formula & space group & theory & ΔE_f [eV per atom] \\
\hline
AuSbO & P2₁/m & r²SCAN+rVV10 & -0.8 \\